Within PBEsol, Si: silicon with 1 Ga added and 3 Si removed, structure 844d6e is found to have an energy from the start of 0.00 eV.
Within PBEsol, HfO2: polar orthorhombic HfO2 with 1 C and 3 Si added, and 3 Hf removed, structure 9a39f1 is found to have an energy from the start of -0.24 eV.